Relaxed structures from a DFT study of interstitial B at the 90° Shockley partial in C (Fd-3m)

They can include metastable forms and reference structures, such as a clean host or a free molecule. Learned potentials proposed many of the starting structures, and made any amorphous part.

The defect in the dipole's cell (BC576, net moment 1 μB), relaxed in r2SCAN:
577
Lattice="12.3639 -12.4029 0.0097 13.8274 12.4029 -0.0127 0 0 10.0687" pbc="T T T"
C 12.923 -10.57 0.017
C 14.335 -10.034 0.018
C 9.893 -8.544 0.01
C 14.276 -8.489 0.013
C 11.352 -8.002 0.011
C 15.701 -7.954 0.009
C 6.91 -6.477 0.007
C 11.332 -6.448 0.009
C 15.691 -6.426 0.008
C 12.796 -5.926 0.01
C 12.819 -4.38 0.009
C 17.157 -4.392 0.007
C 14.288 -3.867 0.008
C 18.607 -3.906 0.016
C 5.402 -3.85 0.003
C 9.894 -3.849 0.006
C 22.864 -2.455 0.014
C 18.662 -2.365 0.03
C 9.958 -2.292 0.009
C 14.358 -2.324 0.008
C 2.367 -1.813 0.017
C 11.476 -1.791 0.009
C 15.829 -1.818 0.007
C 15.953 -0.271 0.006
C 24.126 -0.303 0.004
C 2.202 -0.245 0.035
C 11.625 -0.245 0.019
C 22.692 0.14 0.001
C 17.443 0.225 0.001
C 0.716 0.263 0.02
C 4.982 0.32 0.047
C 13.109 0.261 0.008
C 22.336 1.707 0.004
C 13.244 1.807 0.008
C 17.627 1.767 0.009
C 4.833 1.897 0.008
C 8.995 1.93 0.018
C 19.171 2.233 0.022
C 14.729 2.319 0.006
C 23.788 2.308 -0.001
C 10.427 2.376 0.007
C 19.233 3.813 0.012
C 10.484 3.901 0.004
C 14.806 3.864 0.004
C 20.732 4.323 0.001
C 11.931 4.392 0.003
C 16.288 4.374 0.005
C 11.958 5.921 0.003
C 16.313 5.927 0.002
C 7.64 5.954 -0.005
C 9.083 6.438 0.006
C 13.403 6.438 0.001
C 17.784 6.447 0.001
C 9.086 7.948 0.017
C 13.391 7.977 0
C 17.768 8.011 -0.003
C 10.522 8.443 0.004
C 14.827 8.505 -0.001
C 14.767 10.051 0
C 11.884 10.526 0
C 20.113 -1.944 0.101
C 8.773 0.447 0.175
C 20.581 -0.385 0.771
C 7.272 0.459 0.843
C 6.944 1.947 1.139
C 7.661 -3.819 1.233
C 7.674 -2.235 1.204
C 22.006 -0.471 1.221
C 8.324 2.477 1.248
C 5.481 4.465 1.231
C 10.748 -10.597 1.271
C 12.173 -10.053 1.272
C 12.103 -8.508 1.27
C 16.424 -8.464 1.262
C 9.137 -8.04 1.267
C 13.541 -7.98 1.27
C 9.122 -6.46 1.263
C 13.524 -6.438 1.268
C 17.844 -6.431 1.254
C 6.174 -5.945 1.267
C 10.598 -5.933 1.267
C 14.971 -5.919 1.266
C 19.287 -5.948 1.263
C 6.169 -4.351 1.258
C 10.615 -4.37 1.267
C 14.995 -4.385 1.266
C 19.299 -4.447 1.274
C 20.734 -3.97 1.309
C 12.102 -3.862 1.269
C 16.449 -3.883 1.265
C 20.75 -2.472 1.349
C 3.135 -2.319 1.276
C 12.17 -2.315 1.27
C 16.511 -2.347 1.265
C 22.165 -1.98 1.291
C 17.965 -1.867 1.275
C 4.594 -1.76 1.284
C 13.66 -1.805 1.268
C 9.262 -1.743 1.25
C 13.783 -0.26 1.268
C 18.09 -0.315 1.257
C 4.439 -0.196 1.345
C 9.513 -0.191 1.313
C 15.264 0.249 1.261
C 24.772 0.236 1.264
C 2.897 0.295 1.306
C 10.969 0.281 1.285
C 19.876 1.706 1.334
C 11.096 1.831 1.27
C 15.423 1.794 1.267
C 2.713 1.858 1.27
C 21.521 2.194 1.268
C 12.558 2.329 1.268
C 16.941 2.298 1.272
C 4.1 2.408 1.26
C 17.011 3.849 1.267
C 21.481 3.8 1.257
C 12.631 3.87 1.264
C 8.345 3.962 1.257
C 18.511 4.347 1.271
C 9.783 4.424 1.261
C 14.096 4.382 1.262
C 9.802 5.934 1.265
C 14.124 5.925 1.261
C 18.525 5.927 1.261
C 11.243 6.431 1.263
C 15.584 6.445 1.26
C 11.238 7.95 1.265
C 15.569 7.996 1.259
C 12.662 8.484 1.261
C 17.023 8.53 1.258
C 12.612 10.023 1.259
C 14.018 10.563 1.26
C 13.874 12.136 1.263
C 19.543 0.17 1.571
C 7.369 -0.158 2.317
C 6.204 2.474 2.436
C 12.927 -10.569 2.534
C 14.337 -10.032 2.536
C 9.903 -8.534 2.526
C 14.275 -8.491 2.529
C 11.357 -7.998 2.527
C 15.7 -7.963 2.525
C 6.915 -6.469 2.524
C 11.336 -6.445 2.526
C 15.687 -6.437 2.524
C 8.388 -5.93 2.519
C 12.797 -5.926 2.526
C 17.125 -5.932 2.518
C 12.819 -4.381 2.526
C 17.141 -4.421 2.523
C 8.394 -4.344 2.511
C 18.581 -3.956 2.527
C 14.286 -3.87 2.525
C 5.434 -3.819 2.522
C 9.89 -3.84 2.526
C 18.6 -2.47 2.54
C 22.858 -2.434 2.54
C 9.942 -2.28 2.532
C 14.353 -2.328 2.524
C 5.394 -2.219 2.515
C 2.36 -1.815 2.531
C 11.469 -1.787 2.534
C 15.819 -1.828 2.522
C 7.021 -1.699 2.451
C 15.935 -0.279 2.514
C 24.083 -0.3 2.507
C 2.198 -0.244 2.542
C 17.397 0.194 2.496
C 22.576 0.181 2.482
C 0.725 0.264 2.529
C 13.106 0.262 2.537
C 22.348 1.748 2.505
C 13.245 1.807 2.528
C 17.64 1.75 2.542
C 4.807 1.946 2.527
C 8.963 1.879 2.517
C 14.73 2.319 2.524
C 23.8 2.316 2.511
C 10.411 2.352 2.525
C 19.25 3.824 2.546
C 10.475 3.889 2.521
C 14.808 3.864 2.521
C 6.201 3.971 2.472
C 20.749 4.342 2.52
C 11.927 4.385 2.521
C 16.292 4.376 2.521
C 7.631 4.457 2.508
C 11.956 5.916 2.521
C 16.316 5.932 2.518
C 7.64 5.957 2.518
C 9.086 6.433 2.527
C 13.401 6.436 2.519
C 17.792 6.455 2.517
C 9.09 7.935 2.54
C 13.391 7.975 2.518
C 17.779 8.029 2.514
C 10.518 8.449 2.53
C 14.826 8.504 2.517
C 14.765 10.049 2.516
C 11.877 10.533 2.518
C 19.981 -1.945 2.648
C 11.615 -0.244 2.55
C 8.82 0.317 2.554
C 19.235 2.253 2.575
C 5.031 0.449 2.699
C 19.624 -0.447 2.981
C 6.52 0.456 3.377
C 18.133 -0.44 3.641
C 21.986 -0.331 3.735
C 6.847 1.936 3.671
C 10.745 -10.595 3.787
C 12.172 -10.054 3.791
C 12.103 -8.508 3.789
C 16.422 -8.46 3.789
C 9.155 -8.015 3.785
C 13.541 -7.982 3.788
C 9.133 -6.448 3.781
C 13.522 -6.44 3.786
C 17.844 -6.433 3.775
C 6.176 -5.941 3.782
C 10.603 -5.926 3.784
C 14.968 -5.924 3.784
C 19.287 -5.946 3.786
C 6.17 -4.352 3.778
C 10.62 -4.368 3.784
C 14.99 -4.393 3.785
C 19.297 -4.444 3.793
C 20.736 -3.966 3.808
C 12.105 -3.861 3.785
C 16.437 -3.898 3.783
C 7.658 -3.818 3.769
C 20.731 -2.464 3.834
C 16.49 -2.373 3.784
C 3.126 -2.328 3.782
C 12.175 -2.315 3.787
C 7.667 -2.231 3.752
C 17.922 -1.927 3.773
C 22.113 -1.909 3.776
C 4.562 -1.761 3.78
C 13.664 -1.806 3.784
C 9.224 -1.743 3.811
C 13.794 -0.26 3.787
C 4.29 -0.189 3.843
C 15.277 0.248 3.775
C 24.762 0.24 3.767
C 2.847 0.289 3.81
C 10.919 0.287 3.821
C 20.128 1.733 3.837
C 11.086 1.831 3.79
C 15.427 1.794 3.781
C 2.708 1.862 3.789
C 12.555 2.327 3.783
C 16.944 2.297 3.777
C 21.586 2.287 3.786
C 4.099 2.423 3.788
C 8.288 2.396 3.759
C 21.522 3.844 3.776
C 8.327 3.925 3.767
C 12.63 3.869 3.78
C 17.014 3.852 3.778
C 9.774 4.404 3.777
C 14.095 4.381 3.778
C 18.513 4.361 3.783
C 5.483 4.46 3.753
C 9.797 5.92 3.781
C 14.124 5.924 3.777
C 18.525 5.934 3.776
C 11.241 6.424 3.779
C 15.583 6.445 3.776
C 11.237 7.945 3.779
C 15.568 7.994 3.774
C 12.661 8.484 3.776
C 17.019 8.527 3.772
C 12.611 10.027 3.774
C 14.02 10.565 3.775
C 13.876 12.136 3.77
C 9.367 -0.195 3.86
C 20.529 0.174 3.943
C 6.429 -0.176 4.831
C 9.905 -8.531 5.048
C 14.275 -8.49 5.049
C 11.358 -7.996 5.048
C 15.699 -7.956 5.045
C 6.916 -6.466 5.043
C 11.336 -6.443 5.045
C 15.689 -6.429 5.044
C 8.391 -5.932 5.037
C 12.797 -5.925 5.046
C 17.13 -5.922 5.037
C 8.4 -4.353 5.028
C 12.819 -4.379 5.045
C 17.151 -4.402 5.042
C 14.287 -3.868 5.044
C 5.402 -3.848 5.037
C 9.896 -3.846 5.041
C 22.847 -2.433 5.028
C 5.346 -2.291 5.029
C 9.959 -2.29 5.044
C 14.356 -2.325 5.044
C 11.477 -1.791 5.044
C 15.827 -1.825 5.037
C 6.798 -1.724 4.963
C 15.981 -0.281 5.008
C 24.103 -0.295 5.019
C 17.515 0.205 4.972
C 22.656 0.18 4.985
C 13.111 0.261 5.042
C 13.245 1.807 5.041
C 17.673 1.752 5.005
C 22.367 1.752 5.04
C 4.833 1.896 5.043
C 14.73 2.318 5.036
C 19.245 2.25 5.037
C 23.805 2.321 5.041
C 10.426 2.375 5.042
C 6.206 2.454 4.969
C 19.254 3.828 5.031
C 10.483 3.899 5.039
C 14.807 3.863 5.035
C 6.196 3.961 5.002
C 20.749 4.348 5.033
C 7.629 4.447 5.024
C 11.931 4.391 5.038
C 16.289 4.375 5.033
C 11.958 5.92 5.037
C 16.313 5.929 5.033
C 7.639 5.951 5.031
C 9.085 6.429 5.039
C 13.402 6.438 5.035
C 17.784 6.453 5.032
C 9.087 7.932 5.045
C 13.391 7.978 5.034
C 17.768 8.014 5.03
C 10.515 8.45 5.027
C 14.827 8.506 5.034
C 14.767 10.052 5.035
C 11.872 10.534 5.024
C 12.923 -10.569 5.055
C 14.335 -10.034 5.055
C 18.598 -3.919 5.051
C 18.639 -2.392 5.054
C 20.09 -1.946 5.107
C 2.368 -1.813 5.052
C 2.202 -0.245 5.072
C 11.626 -0.245 5.055
C 0.716 0.264 5.057
C 4.982 0.32 5.082
C 8.994 1.93 5.053
C 8.773 0.447 5.21
C 20.412 -0.458 5.305
C 7.272 0.459 5.878
C 21.918 -0.465 6.118
C 7.675 -2.234 6.239
C 6.944 1.947 6.174
C 10.74 -10.598 6.31
C 12.169 -10.055 6.312
C 12.101 -8.509 6.308
C 16.424 -8.463 6.298
C 9.138 -8.038 6.305
C 13.541 -7.981 6.307
C 9.123 -6.458 6.3
C 13.524 -6.438 6.304
C 17.843 -6.429 6.29
C 6.175 -5.94 6.3
C 10.598 -5.932 6.304
C 14.972 -5.918 6.303
C 19.285 -5.947 6.301
C 10.616 -4.369 6.303
C 14.997 -4.382 6.303
C 19.298 -4.443 6.308
C 6.17 -4.349 6.293
C 20.738 -3.983 6.322
C 12.103 -3.861 6.305
C 16.451 -3.879 6.301
C 7.661 -3.817 6.269
C 20.75 -2.503 6.333
C 3.135 -2.319 6.311
C 12.172 -2.314 6.306
C 16.514 -2.34 6.299
C 22.14 -1.959 6.279
C 17.967 -1.855 6.298
C 4.594 -1.76 6.319
C 13.665 -1.804 6.303
C 9.263 -1.742 6.286
C 13.796 -0.26 6.296
C 18.099 -0.303 6.26
C 9.514 -0.191 6.348
C 19.572 0.173 6.29
C 24.744 0.236 6.29
C 2.896 0.295 6.342
C 10.97 0.281 6.32
C 15.291 0.25 6.281
C 19.884 1.718 6.31
C 11.097 1.831 6.305
C 15.431 1.794 6.285
C 2.713 1.858 6.306
C 21.517 2.202 6.296
C 12.559 2.329 6.301
C 16.946 2.296 6.278
C 4.1 2.408 6.296
C 8.324 2.477 6.284
C 21.482 3.807 6.292
C 12.632 3.87 6.297
C 17.013 3.851 6.284
C 8.345 3.962 6.293
C 9.784 4.423 6.296
C 14.096 4.381 6.295
C 18.509 4.364 6.288
C 5.481 4.466 6.267
C 9.803 5.932 6.298
C 14.124 5.925 6.294
C 18.523 5.935 6.287
C 11.242 6.432 6.294
C 15.584 6.445 6.292
C 11.236 7.953 6.291
C 15.569 7.996 6.292
C 12.659 8.486 6.291
C 17.023 8.53 6.292
C 12.606 10.026 6.286
C 14.013 10.564 6.29
C 13.861 12.135 6.294
C 4.439 -0.196 6.38
C 7.37 -0.158 7.352
C 8.393 -4.346 7.546
C 5.394 -2.22 7.55
C 7.021 -1.699 7.486
C 19.976 -0.452 7.497
C 15.953 -0.267 7.545
C 24.045 -0.309 7.525
C 17.419 0.232 7.534
C 22.486 0.154 7.507
C 22.299 1.711 7.544
C 17.619 1.78 7.546
C 19.167 2.296 7.547
C 6.204 2.474 7.471
C 19.227 3.841 7.547
C 6.201 3.972 7.507
C 20.733 4.333 7.55
C 16.291 4.374 7.549
C 7.631 4.459 7.543
C 16.316 5.931 7.549
C 17.791 6.455 7.549
C 17.778 8.029 7.548
C 10.517 8.45 7.55
C 14.824 8.504 7.55
C 14.762 10.049 7.549
C 11.87 10.533 7.54
C 12.924 -10.57 7.569
C 14.336 -10.032 7.571
C 9.888 -8.548 7.563
C 14.276 -8.49 7.565
C 11.35 -8.005 7.564
C 15.701 -7.96 7.561
C 6.911 -6.473 7.559
C 11.332 -6.449 7.562
C 15.691 -6.43 7.56
C 8.384 -5.935 7.555
C 12.796 -5.927 7.562
C 17.13 -5.921 7.554
C 12.82 -4.38 7.562
C 17.151 -4.401 7.559
C 14.291 -3.865 7.561
C 18.591 -3.921 7.565
C 5.433 -3.82 7.557
C 9.889 -3.841 7.561
C 18.632 -2.406 7.565
C 22.857 -2.435 7.552
C 9.942 -2.281 7.567
C 14.362 -2.323 7.561
C 20.059 -1.934 7.569
C 2.358 -1.815 7.564
C 11.47 -1.787 7.569
C 15.835 -1.814 7.557
C 2.194 -0.245 7.575
C 11.619 -0.244 7.583
C 0.716 0.263 7.56
C 8.82 0.317 7.589
C 13.114 0.263 7.568
C 13.248 1.807 7.558
C 4.808 1.946 7.562
C 8.963 1.879 7.552
C 14.734 2.318 7.552
C 23.777 2.298 7.551
C 10.412 2.353 7.559
C 10.475 3.89 7.556
C 14.809 3.863 7.552
C 11.927 4.386 7.555
C 11.955 5.918 7.553
C 7.64 5.959 7.553
C 9.085 6.435 7.56
C 13.401 6.436 7.552
C 9.089 7.937 7.566
C 13.389 7.976 7.55
C 5.031 0.449 7.733
C 6.52 0.456 8.411
C 19.499 0.206 8.666
C 6.848 1.936 8.705
C 10.732 -10.604 8.82
C 12.166 -10.058 8.824
C 12.099 -8.511 8.823
C 16.423 -8.457 8.823
C 9.132 -8.046 8.819
C 13.54 -7.981 8.822
C 9.119 -6.464 8.815
C 13.524 -6.438 8.821
C 17.847 -6.427 8.808
C 6.172 -5.947 8.817
C 10.596 -5.935 8.818
C 14.973 -5.917 8.819
C 19.288 -5.937 8.819
C 6.168 -4.354 8.813
C 10.616 -4.373 8.818
C 14.998 -4.381 8.819
C 19.3 -4.429 8.826
C 20.735 -3.954 8.836
C 12.104 -3.863 8.819
C 16.454 -3.875 8.818
C 7.656 -3.82 8.804
C 20.759 -2.446 8.845
C 3.125 -2.329 8.816
C 12.175 -2.316 8.821
C 16.521 -2.337 8.821
C 7.666 -2.232 8.786
C 22.163 -1.956 8.819
C 4.561 -1.761 8.814
C 13.667 -1.804 8.818
C 17.979 -1.845 8.825
C 9.223 -1.743 8.845
C 22.023 -0.443 8.842
C 13.797 -0.258 8.82
C 18.079 -0.297 8.807
C 24.744 0.233 8.797
C 2.845 0.289 8.842
C 15.279 0.253 8.813
C 19.849 1.724 8.787
C 11.088 1.831 8.823
C 15.423 1.798 8.815
C 2.708 1.862 8.822
C 21.504 2.185 8.807
C 12.558 2.327 8.817
C 16.928 2.306 8.813
C 4.1 2.424 8.822
C 8.289 2.396 8.793
C 21.474 3.794 8.81
C 8.328 3.926 8.801
C 12.631 3.87 8.814
C 17.005 3.854 8.813
C 9.774 4.407 8.812
C 14.096 4.38 8.812
C 18.502 4.357 8.815
C 5.484 4.463 8.786
C 9.796 5.925 8.815
C 14.124 5.924 8.811
C 18.521 5.93 8.811
C 11.24 6.426 8.812
C 15.583 6.443 8.81
C 11.236 7.947 8.81
C 15.567 7.993 8.808
C 12.66 8.484 8.808
C 17.018 8.525 8.807
C 12.609 10.025 8.806
C 14.017 10.564 8.807
C 13.868 12.134 8.799
C 4.29 -0.19 8.876
C 9.367 -0.196 8.893
C 10.921 0.287 8.854
B 20.621 -0.248 9.443
C 6.429 -0.176 9.865
C 6.798 -1.725 9.997
C 6.206 2.455 10.002
C 6.197 3.962 10.035
C 8.385 -5.941 10.07
C 17.134 -5.916 10.07
C 8.397 -4.357 10.061
C 5.345 -2.292 10.063
C 7.63 4.449 10.056
